Simulation summary

1. γ-Nb4N3 [I4/mmm], interstitial He: r2SCAN meta-GGA He–host binding energy for a single guest atom -3.84 eV, lattice volume expansion due to a single helium interstitial 5.2 Å³, change in total cell magnetisation on addition of one helium atom 0.00 μB